Simulation summary

rhombohedral HfNbC2 [R-3m, rhombohedral]; TPSS; DOS within ~0.2 eV of EF: 0.320 states/eV per atom; mean Fermi speed: 6.327 10⁵ m/s
tetragonal WFeCo3Cu3 [P-4m2, tetragonal]; DFT (PBEsol); DOS within ~0.2 eV of EF: 0.957 states/eV per atom; spin polarisation near the Fermi level: -39.10 %; largest on-site spin moment: 2.785 μ_B
CuNi3 [Pm-3m], at 6 GPa; LDA (VWN) (remark: doubtful); DOS within ~0.2 eV of EF: 1.293 states/eV per atom; spin polarisation near the Fermi level: -39.45 %
dhcp Al [P63/mmc, hexagonal]; DFT (r2SCAN); DOS within ~0.2 eV of EF: 0.363 states/eV per atom; mean Fermi speed: 13.79 10⁵ m/s
tetragonal Fe2PtPd [P4/mmm, tetragonal], -2% biaxial strain parallel to (100); DFT (PBEsol); DOS within ~0.2 eV of EF: 0.624 states/eV per atom; mean Fermi speed: 4.233 10⁵ m/s; spin polarisation near the Fermi level: -51.48 %; largest on-site spin moment: 2.901 μ_B; strain energy: 11.16 meV atom⁻¹; average in-plane stress (tensile positive): -6.548 GPa
orthorhombic Ta2IrCo5 [Amm2, orthorhombic], -3.6% biaxial strain parallel to (010); DFT (r2SCAN); DOS within ~0.2 eV of EF: 0.795 states/eV per atom
trigonal W2NbCN2 [P3m1, trigonal]; DFT (LDA); DOS within ~0.2 eV of EF: 0.334 states/eV per atom
TiZr2NbN4 [Cmmm]; DFT (PBEsol); DOS within ~0.2 eV of EF: 0.410 states/eV per atom
trigonal TiVNbN3 [P3m1, trigonal]; SCAN; DOS within ~0.2 eV of EF: 0.549 states/eV per atom
rhombohedral NaFeO2 [R-3m, rhombohedral], +1.6% axial strain along [0001] at fixed cross-section; DFT (LDA); DOS within ~0.2 eV of EF: 0.886 states/eV per atom; mean Fermi speed: 0.497 10⁵ m/s; spin polarisation near the Fermi level: -100 %; largest on-site spin moment: 0.853 μ_B; strain energy: 1.854 meV atom⁻¹; σ (uniaxial, tension positive): 3.863 GPa [measured: unstrained NaFeO2 (β, Pna21): ordered moment 4.2 μB (for Fe, 290 K)]
tetragonal La2CoAlO6 [P4/mmm, tetragonal]; DFT (PBE); DOS within ~0.2 eV of EF: 0.350 states/eV per atom; spin polarisation near the Fermi level: -73.37 %
trigonal Ge2SbGaTe5 [P3m1, trigonal], (0001) plane strained biaxially by -1.5%, remaining dimensions unchanged; rev-vdW-DF2; DOS within ~0.2 eV of EF: 0.308 states/eV per atom; strain energy: 4.700 meV atom⁻¹; average in-plane stress (tensile positive): -1.646 GPa
cubic Ru [Fm-3m, cubic]; revPBE; DOS within ~0.2 eV of EF: 1.054 states/eV per atom; mean Fermi speed: 6.950 10⁵ m/s
rhombohedral MoCoSi4 [R-3m, rhombohedral], under an applied pressure of 1.5 GPa; DFT (PBEsol); DOS within ~0.2 eV of EF: 0.412 states/eV per atom
tetragonal TiMoN [I-4m2, tetragonal], same cell size and shape as WMoN; DFT (PBE); DOS within ~0.2 eV of EF: 0.544 states/eV per atom
monoclinic Ta2Ru2RhCo3 [C2/m, monoclinic]; DFT (PBEsol); DOS within ~0.2 eV of EF: 1.001 states/eV per atom
Y3Si2Cl [P-3m1]; DFT (PBEsol); DOS within ~0.2 eV of EF: 0.339 states/eV per atom
Ca2FeO3Cl, sheet, -2% biaxial strain in its plane; DFT (PBE); DOS within ~0.2 eV of EF: 0.433 states/eV per atom; spin polarisation near the Fermi level: -74.10 %; largest on-site spin moment: 3.356 μ_B; average in-plane stress (tensile positive): -5.945 N/m
HfPtS2Te2, freestanding sheet, uniaxial Δa/a0 = +1.5%, with a the shortest lattice vector; DFT (PBEsol) (remark: doubtful); DOS within ~0.2 eV of EF: 0.298 states/eV per atom
PdCuSn8 [C222], -1.2% uniaxial strain along [100]; PBE+SOC; DOS within ~0.2 eV of EF: 0.400 states/eV per atom
orthorhombic BaCaCu2O4 [Amm2, orthorhombic], under an applied pressure of 8 GPa; DFT (PBE); DOS within ~0.2 eV of EF: 0.189 states/eV per atom
Zr2SiN3 [P-3m1]; revPBE (remark: doubtful: the average over energy may be far from the value at the Fermi level itself, and can even change the other way); DOS within ~0.2 eV of EF: 0.344 states/eV per atom
CrB-type YSi [Cmcm, orthorhombic], -1.2% biaxial strain parallel to (100); MS2; DOS within ~0.2 eV of EF: 0.487 states/eV per atom; mean Fermi speed: 4.665 10⁵ m/s
ScAuGe [P63mc], at 5 GPa; DFT (PBE) (remark: doubtful); DOS within ~0.2 eV of EF: 0.185 states/eV per atom
rhombohedral Co3NiCu [R3m, rhombohedral]; RPBE; DOS within ~0.2 eV of EF: 0.909 states/eV per atom; spin polarisation near the Fermi level: -65.68 %; largest on-site spin moment: 1.636 μ_B
tetragonal Hf2Ni [I4/mcm, tetragonal]; DFT (PBE); DOS within ~0.2 eV of EF: 0.959 states/eV per atom
triclinic AgSnF6 [P-1, triclinic], (001) plane strained biaxially by +3%, remaining dimensions unchanged; DFT (PBEsol); DOS within ~0.2 eV of EF: 0.703 states/eV per atom; strain energy: 6.047 meV atom⁻¹; average in-plane stress (tensile positive): 1.984 GPa
tetragonal Bi4Sn [I4/mmm, tetragonal]; PBE+D3 (remark: doubtful: the k-mesh, or the interpolation on it, may be too coarse); DOS within ~0.2 eV of EF: 0.595 states/eV per atom
monoclinic HfTi3Si2Ge2 [Pm, monoclinic]; DFT (PBE); DOS within ~0.2 eV of EF: 0.285 states/eV per atom
orthorhombic TaTi2VSi4 [Pmm2, orthorhombic], same cell size and shape as HfTi2VSi4; DFT (PBEsol); DOS within ~0.2 eV of EF: 0.636 states/eV per atom
ZrSnTe4, sheet; DFT (PBE); DOS within ~0.2 eV of EF: 0.343 states/eV per atom; average in-plane Young's modulus of the sheet: 29.89 N/m
rutile NbO2, under an applied pressure of 8 GPa; SCAN; DOS within ~0.2 eV of EF: 0.422 states/eV per atom